Simulation summary

With HSE06, we obtain for InGa₁₅N₁₆ (I4̄3m) an E_f of -0.50 eV/atom.

Calculations on ScV₄C₄ (I4/m) with r2SCAN yield an E_f of -0.66 eV/atom.

Calculations on Rb3W2Si2N8 (P-4m2) with r2SCAN yield an E_f of -0.79 eV/atom.

Calculations on Nd23Al6Zr5N24 (P-3m1) with r2SCAN yield an E_f of -1.42 eV/atom.

With r2SCAN, we obtain for MgSc₂SnO₆ (R3̄) an E_f of -2.98 eV/atom.

Calculations on Li5Ho6CuO12 (P21/m) with r2SCAN yield an E_f of -3.11 eV/atom.

Calculations on MnFe₃Al₂ (Cmmm) with r2SCAN yield an E_f of -0.17 eV/atom.

With r2SCAN, we obtain for TlGa₃O₆ (Pna2₁) an E_f of -1.73 eV/atom.

With r2SCAN, we obtain for TaIr₃Pd₂ (P3̄m1) an E_f of -0.45 eV/atom.

As measured, GaTe (C2/m) has a formation enthalpy of -78.8 kJ/mol (298 K, calorimetry). With r2SCAN+rVV10, we obtain for m-GaTe an E_f of -0.42 eV/atom.

With r2SCAN, we obtain for Ba₂Zr₇O₁₆ (P6₃/m) an E_f of -3.62 eV/atom.

Calculations on BiZnO₂Cl (P4mm) with r2SCAN+D4 yield an E_f of -1.51 eV/atom.

With r2SCAN+U, we obtain for Ca4Ni4CrO3(PO4)(P2O7)3 (P1) an E_f of -2.52 eV/atom.

Calculations on Nb₂Mo₃Ni₇P₁₁S₂ (P3m1) with r2SCAN yield an E_f of -0.68 eV/atom.

Calculations on Cu₉O₈(O₂) (P1̄) with r2SCAN+U+rVV10 yield an E_f of -0.70 eV/atom.

With r2SCAN, we obtain for UZnAsN (R3̄m) an E_f of -1.06 eV/atom.